Computed values

formula	symmetry	system	theory	remark	energy barrier [eV]
Cu	Fm$\bar{3}$m, No. 225	impurity-diffusion jump of one platinum atom into a neighboring copper vacancy, 2.53 Å jump with fractional vector 0, 0.5, 0.5	RPBE	not checked against measurements	1.03